formula  space group  theory  result
BaRh4P2  P42/mnm  DFT (r2SCAN)  Ba 5d partial density of states at the Fermi level per eV per Ba atom 0.23; Rh 4d partial density of states at the Fermi level per eV per Rh atom 0.69; P 3p partial density of states at the Fermi level per eV per P atom 0.30
Hf3CoRu2  P4/mmm, no. 123  DFT (r2SCAN)  G-modulus 95.8 GPa; Young's modulus (Y) 245 GPa; ν 0.28; crystal density 13.3 g/cm³; hydrostatic bulk modulus 186 GPa; universal anisotropy 0.14
LuCd3  Cmcm, no. 63  DFT (r2SCAN)  unscreened free-electron (Drude) plasma energy 5.08 eV; smallest principal Drude plasma energy ħω_p 4.23 eV; lowest bulk plasmon energy 10.50 eV; −Re(ε)/Im(ε) at a wavelength of 633 nm 0.46; solar-weighted absorptance of an optically thick sample 35 %; visible light transmission (VLT) through a 10 nm film 26 %
Sc3Fe7Cu2  R-3m  DFT (r2SCAN)  log-log slope of magnetic moment versus volume 0.85; hydrostatic bulk modulus 118 GPa
C16H15N3O2  Cc, no. 9  r2SCAN+rVV10  conduction-band effective mass 2.20 m_e
Sr2La3PaN6  C2/m, no. 12  hybrid DFT (HSE06)  theoretical direct band gap 1.65 eV; theoretical band-gap energy (incl. SOC) 1.44 eV; theoretical minimum direct band gap with spin-orbit coupling 1.44 eV
ordered Ba0.8Sr0.2  I4/m, no. 87  DFT (r2SCAN)  plasma frequency 1.75 eV; RMS Fermi velocity 3.08 ×10⁵ m/s; ρ0λ product 52.5 ×10⁻¹⁶ Ω m²; lowest plasma frequency ωp 1.69 eV; Drude plasma energy (maximum over directions) 1.86 eV; resistivity–mean free path product along the best axis 43.5 ×10⁻¹⁶ Ω m²
C12H15ClO3  P21  r2SCAN+rVV10  E_form -0.3 eV per atom
GdPdAuSi2  I-4m2, no. 119  DFT (r2SCAN)  dNN(Si–Si) 2.31 Å; shortest Au–Si bond length 2.51 Å; shortest Pd–Si bond length 2.51 Å; shortest Gd–Si bond length 3.18 Å
Cs4FeO3  P-1, no. 2  r2SCAN+U+rVV10 shifted to the HSE06 gap  refractive index at 589 nm in a direction 56° from the a axis 1.98; refractive index (589 nm, 35° from c) 2.03; refractive index at 589 nm in a direction 40° from the a axis 2.04
Sc2N  R-3m, no. 166  DFT (r2SCAN)  net spin moment 0.0 μB per atom
Ba4SiSeI2  P2/m, no. 10  r2SCAN+rVV10  DOS at the Fermi level (SOC included) 0.05 per eV per atom